Calculated properties

* Ti3O4 (I4/mmm): GGA-PBEsol density of states within about 0.2 eV of the Fermi level 0.307 states/eV per atom
* SrLaInSn (#216): PET-OMat-S (machine-learned potential) (remark: without LO-TO splitting) top optical phonon 116 cm⁻¹
* K4ZnBi2 (#166): GGA-PBEsol (remark: doubtful) hole mass (harmonic mean over directions) 1.379 m_e
* BeZnTe2 (#160), -1.2% equibiaxial strain in (0001): PBEsol on HSE06 bands + SOC electron mobility at 300 K (mean over directions) 216.4 cm²/(V s), electron mobility at 300 K (in the strained plane, on average) 168.4 cm²/(V s), electron mobility at 300 K (normal to the strained plane) 312.5 cm²/(V s), hole mobility at 300 K (mean over directions) 357.8 cm²/(V s), hole mobility at 300 K (in the strained plane, on average) 464.6 cm²/(V s), hole mobility at 300 K (normal to the strained plane) 144.4 cm²/(V s)
* delafossite AgAlO2 (R-3m): HSE06 hybrid DFT calculated smallest direct gap 4.173 eV
* Ti3NbC2N2 (#99): r2SCAN meta-GGA electrons' mean free path at 300 K 3.252 nm
* HfAuGa (#216): GW (G₀W₀@r2SCAN) calculated band gap 0.84 eV
* LaNi2P2 (#139), under an applied pressure of 7.5 GPa: PBEsol+SOC density of states within about 0.2 eV of the Fermi level 0.364 states/eV per atom
* CsRbLi2Hg2Te4 (#35): SCAN (remark: doubtful: it includes the strain energy of another functional's geometry) energy of mixing from CsLiHgTe2 and RbLiHgTe2 in the Cmme structure 1.595 meV/atom
* Sc2AlHg (#225): PET-OMat-S (machine-learned potential) shear modulus (Hill average) 25.61 GPa, Young's modulus (Hill average) 68.97 GPa, elastic constant C11 81.55 GPa, elastic constant C12 71.62 GPa, elastic constant C44 63.54 GPa, Poisson's ratio (Hill average) 0.347
* PtNb2S4Se2 (#12): vdW-DF-C09 volume 19.4 Å³ per atom
* Ga2SnS (#122): TM hole mass (harmonic mean over directions) 0.140 m_e
* MgSnCl6 (#148): MACE-MPA-0 (machine-learned potential) elastic constant C44 18.98 GPa, Poisson's ratio (Hill average) 0.109, longitudinal speed of sound in a polycrystal 3.367 km/s, transverse speed of sound in a polycrystal 2.230 km/s, elastic Debye temperature 247.3 K
* In2Ga5N6Sb (#160): PET-OMAD-S (machine-learned potential) lowest optical phonon at the zone centre (negative if imaginary) 17.40 cm⁻¹
* KLi2SbSe4 (I-42m): GGA-PBEsol bulk modulus 23 GPa
* Ba2NiCuAs2 (#187), in the Ba2NiAuAs2 lattice: PBEsol+DMFT largest lasting moment of a d shell in the paramagnet 0.462 μB, largest instantaneous moment of a d shell 0.987 μB, mass enhancement of the quasiparticles 2.309
* BaTa2O6 (#12): mTASK (remark: doubtful) hole mass (harmonic mean over directions) 1.275 m_e
* HfVInC (#164): GGA-PBEsol resistivity at 300 K 42.8 μΩ cm
* TiNi2 (#227): TM density of states within about 0.4 eV of the Fermi level 1.326 states/eV per atom
* NbVF6 (#139), under uniaxial strain of -0.5% in the [110] direction: HSE06 hybrid DFT largest spin moment on one atom 2.391 μB, energy relative to the unstrained cell 0.293 meV/atom, uniaxial stress, positive in tension -1.126 GPa
* Sr4PbO5 (I4): GGA-PBEsol calculated band gap 2.64 eV
* CsZnAs (#12), under an applied pressure of 4 GPa: GGA-PBEsol calculated band gap 0.93 eV
* TiTaCd2 (#123): MACE-MPA-0 (machine-learned potential) energy of formation 0.18 eV per atom
* CrP4 (#71): PBEsol+DMFT calculated band gap 0.00 eV
* α-SnO (P4/nmm), -3% uniaxial strain along [110], other dimensions held: rVV10 (remark: doubtful: the gap is so narrow that the bands may be crossed or inverted) calculated smallest direct gap 1.965 eV [observed: unstrained SnO (P4/nmm): smallest direct gap 2.27 eV]
* TaTiSi2 (#31), in the ZrTiSi2 lattice: GGA-PBEsol resistivity at 300 K 36.3 μΩ cm
* VRu3 (#221): GGA-PBEsol energy of formation -0.07 eV per atom
* Hf2TiS4Se2 (#8): rVV10 (remark: without LO-TO splitting) top optical phonon 311 cm⁻¹
* SnGe3 (#166): r2SCAN+rVV10 energy of formation 0.05 eV per atom
* ZnCd4S2Se3 (#160), +2% equibiaxial strain in (0001): r2SCAN meta-GGA lowest optical phonon at the zone centre (negative if imaginary) 26.30 cm⁻¹
* LaGd2Al3Te6 (#1): GGA-PBEsol bulk modulus 56 GPa
* HfZrTaNb5S12 (#1): PET-MAD-S 1.6 (machine-learned potential) elastic Debye temperature 351.4 K